Calculated properties

At the rev-vdW-DF2 level, Na<sub>3</sub>H<sub>2</sub>At in I4/mmm, tetragonal (+2% biaxial strain parallel to (001), zero out-of-plane strain) shows an elastic strain energy of 2.666 meV atom⁻¹ and a direction-averaged in-plane stress σ<sub>ip</sub> (positive for tension) of 0.995 GPa. At the PET-MAD-S 1.6+D3(BJ) (machine-learned potential) level, Ga<sub>3</sub>PAs<sub>2</sub> in I-4m2, tetragonal (+2.4% biaxial strain parallel to (001), zero out-of-plane strain) shows an elastic strain energy of 11.73 meV atom⁻¹ and a direction-averaged in-plane stress σ<sub>ip</sub> (positive for tension) of 3.451 GPa. At the PET-OMat-S (machine-learned potential) level, RbAu3Si in R3m (+1.5% biaxial strain in the (11-20) plane, other dimensions held) shows an elastic strain energy of 4.020 meV atom⁻¹ and a direction-averaged in-plane stress σ<sub>ip</sub> (positive for tension) of 1.730 GPa. According to PBEsol, AlCuMg<sub>2</sub>Se<sub>4</sub> in I-42m, tetragonal (+3% biaxial strain parallel to (100), zero out-of-plane strain) has an elastic strain energy of 15.58 meV atom⁻¹ and a direction-averaged in-plane stress σ<sub>ip</sub> (positive for tension) of 3.311 GPa. At the PBEsol level, ordered In<sub>0.5</sub>Ga<sub>0.5</sub>As<sub>0.5</sub>P<sub>0.5</sub> in P-4m2, tetragonal (-1.5% uniaxial strain parallel to [001]) shows an elastic strain energy of 1.127 meV atom⁻¹ and a longitudinal stress in uniaxial tension (+) or compression (−) of -0.987 GPa. At the PBEsol level, La3YS6 in P3m1 (-1% biaxial strain in the (11-20) plane) shows an elastic strain energy of 1.009 meV atom⁻¹ and a direction-averaged in-plane stress σ<sub>ip</sub> (positive for tension) of -0.664 GPa. At the PET-OMat-S (machine-learned potential) level, MgZn5Te6 in P3m1 (-1.6% biaxial strain in the (10-10) plane) shows an elastic strain energy of 3.608 meV atom⁻¹ and a direction-averaged in-plane stress σ<sub>ip</sub> (positive for tension) of -1.221 GPa. At the r2SCAN level, MgGeN<sub>2</sub> in R3m, rhombohedral (+1% uniaxial strain parallel to [0001]) shows an elastic strain energy of 1.005 meV atom⁻¹ and a longitudinal stress in uniaxial tension (+) or compression (−) of 2.908 GPa. At the r2SCAN+D4 level, In2O3 in C2/m (-3% uniaxial strain along [100]) shows an elastic strain energy of 4.075 meV atom⁻¹ and a longitudinal stress in uniaxial tension (+) or compression (−) of -3.531 GPa. At the SCAN level, Cs2Y2S3Te in P3m1 (-1.5% biaxial strain in the (0001) plane) shows an elastic strain energy of 4.255 meV atom⁻¹ and a direction-averaged in-plane stress σ<sub>ip</sub> (positive for tension) of -1.349 GPa. At the PBEsol level, β-PbO<sub>2</sub> (+1.5% uniaxial strain parallel to [100]) shows an elastic strain energy of 0.524 meV atom⁻¹ and a longitudinal stress in uniaxial tension (+) or compression (−) of 0.823 GPa. According to PET-MAD-S 1.6 (machine-learned potential), ordered Mg<sub>0.75</sub>Zn<sub>0.25</sub>O in Pm-3m, cubic (ε<sub>biax</sub> = +2% in the (001) plane) has an elastic strain energy of 6.831 meV atom⁻¹ and a direction-averaged in-plane stress σ<sub>ip</sub> (positive for tension) of 5.526 GPa.